Computed values

r²SCAN ΔSCF predicts that F on O's site next to interstitial H in rhombohedral LaAlO3 (R-3c) (charge 0, atom: F with 1 Al at 1.85 Å, 1 O at 2.34 Å and 3 La at 2.35 to 3.13 Å, part of the defect) (remark: such values missed their lab check, which had only other elements) has a core-level F 1s binding-energy shift (relative to F on O's site at charge +1) of -1.07 eV, an initial-state part of the F 1s shift (relative to F on O's site at charge +1) of -1.00 eV and a final-state (screening) part of the F 1s shift (relative to F on O's site at charge +1) of -0.07 eV. r²SCAN ΔSCF on r²SCAN+rVV10 geometries predicts that an F atom (bonded to C; one of 3 alike) of intact adsorbed CF3 on Ru(0001) with one fcc-bound H atom per top-layer Ru atom (coverage 0.99 per nm²) (remark: not checked against measurements; at best metastable, as a reacted form is lower) has a core-level F 1s binding-energy shift (relative to F bonded to H in gaseous HF, after adding the adsorbate-free surface's work function) of -3.34 eV, an initial-state part of the F 1s shift (relative to F bonded to H in gaseous HF, after adding the adsorbate-free surface's work function) of 0.66 eV and a final-state (screening) part of the F 1s shift (relative to F bonded to H in gaseous HF, after adding the adsorbate-free surface's work function) of -4.00 eV. r²SCAN ΔSCF on r²SCAN+rVV10 geometries gives an F atom (bonded to 2 Hf of the surface; F-surface Hf 2.04 to 2.53 Å) of the adsorbed product of the step WF5* → WF4* + F* (earlier: WF6 dissociates at its bond to F) on bare monoclinic HfO2(-111) (coverage 0.76 per nm²) (remark: not checked against measurements; the product may have lower forms) a core-level F 1s binding-energy shift (relative to F bonded to W in gaseous WF6) of -4.11 eV, an initial-state part of the F 1s shift (relative to F bonded to W in gaseous WF6) of -2.78 eV and a final-state (screening) part of the F 1s shift (relative to F bonded to W in gaseous WF6) of -1.33 eV. RPBE ΔSCF on r²SCAN+rVV10 geometries predicts that an F atom (bonded to Ta; 4.4 Å above the adsorbate-free surface's top heavy atom) of intact adsorbed TaF5 on pristine iridium (111) substrate (coverage 0.98 per nm²) (remark: not checked against measurements; a charge-transfer final state, so the main line may lie higher) has a core-level F 1s binding-energy shift (relative to F bonded to Ta in gaseous TaF5, a mean over 5 such atoms, after adding the adsorbate-free surface's work function) of -3.38 eV. HSE06 ΔSCF on r²SCAN+rVV10 geometries gives an F atom (in ClF2; bonded to Cl; F-Cl 1.77 Å) of reacted ClF3 (split into ClF2HO (with OH from the slab, with no bond to the surface) and F (on Si)) on (101) face of alpha-cristobalite SiO2 carrying 4.9 hydroxyls per square nanometre as single silanols (coverage 0.61 per nm²) (remark: not checked against measurements; other products may be lower) a core-level F 1s binding-energy shift (relative to F bonded to Cl in gaseous ClF3, a mean over 3 such atoms) of -3.48 eV. HSE06 ΔSCF on r²SCAN+rVV10 geometries gives an F atom (bonded to Si of the surface; one of 3 alike) of reacted ClF3 (split into Cl (on Si) and 3 × F (on Si)) on (2×1)-reconstructed Si0.5Ge0.5(100) with each dimer atom capped by a single Cl (coverage 0.82 per nm²) (remark: not checked against measurements; one random arrangement of the alloy; other products may be lower) a core-level F 1s binding-energy shift (relative to F bonded to Cl in gaseous ClF3, a mean over 3 such atoms) of -1.30 eV. r²SCAN ΔSCF on r²SCAN+rVV10 geometries predicts that an F atom (in F5W; bonded to W; accepting 2 H bonds from O; one of 5 alike) of reacted WF6 (split into F5OW (with O from the slab, with no bond to the surface) and F (on Mg)) on hydroxylated MgO(111), with 13.1 bridging OH per nm² (coverage 1.09 per nm²) (remark: not checked against measurements; other products may be lower) has a core-level F 1s binding-energy shift (relative to F bonded to W in gaseous WF6) of -5.46 eV, an initial-state part of the F 1s shift (relative to F bonded to W in gaseous WF6) of -4.58 eV and a final-state (screening) part of the F 1s shift (relative to F bonded to W in gaseous WF6) of -0.88 eV. PBEsol ΔSCF on r²SCAN+rVV10 geometries predicts that an F atom (bonded to Ta; F-Ta 1.87 Å) of intact adsorbed TaF5 on bare RuAl(110) (coverage 1.00 per nm²) (remark: not checked against measurements) has a core-level F 1s binding-energy shift (relative to F bonded to Ta in gaseous TaF5, a mean over 5 such atoms, after adding the adsorbate-free surface's work function) of -3.50 eV.